Computed values

Pb2ZrSnSe6 in Cm
functional: mBJ
average electron effective mass: 0.71 mₑ

GeSi9 in I-4, tetragonal, with the lattice vectors of SnSi9
functional: GLLB-SC
remark: doubtful
average electron effective mass: 0.28 mₑ

Ga3AlN4 in R-3m, +1.5% biaxial strain in the (0001) plane, other dimensions held
functional: rVV10
average electron effective mass: 0.24 mₑ

α-aluminium hydride, +2% uniaxial deformation along [0001], cell otherwise fixed
functional: r2SCAN
average electron effective mass: 0.32 mₑ

Ba2ZrTiO6 in Pmm2, orthorhombic
functional: PBE
average electron effective mass: 0.75 mₑ

PbGeTi2O6 in I4mm, tetragonal
functional: MS2
remark: doubtful
average electron effective mass: 1.31 mₑ

KLaTi2O6 in Fm-3m
functional: LDA (VWN)
average electron effective mass: 0.55 mₑ

Ge2SeTe, 2D slab, uniaxial ΔL/L0 = -2% along the in-plane direction orthogonal to a shortest lattice vector
functional: GLLB-SC
average electron effective mass: 0.15 mₑ

In2GaAlSe6, 2D slab, +6% in-plane biaxial strain
functional: GLLB-SC
average electron effective mass: 0.37 mₑ

Ga3AlO6 in R3, rhombohedral, ε_biax = -3% in the (0001) plane
functional: LDA
average electron effective mass: 0.28 mₑ

La2ScFeO6 in R-3, rhombohedral
functional: PBEsol+U
remark: doubtful
average electron effective mass: 1.74 mₑ

Mg3Ti2O7 in Cmc21, +2.4% biaxial strain in the (001) plane
functional: PBE
average electron effective mass: 2.83 mₑ

titania in P3_221, trigonal
functional: PBEsol
average electron effective mass: 1.15 mₑ
experiment: TiO2 (anatase, I41/amd): electron mass 1 m_e (single crystal)

ScTaO4 in Cmmm, on the lattice of YTaO4
functional: PBE
remark: doubtful
average electron effective mass: 0.96 mₑ

MgZnO2 in Pm, -1% biaxial strain in the (010) plane
functional: PBE
average electron effective mass: 0.27 mₑ

RbKCa2F6 in Fm-3m, cubic, +3% uniaxial deformation along [001], cell otherwise fixed
functional: PBE
average electron effective mass: 0.55 mₑ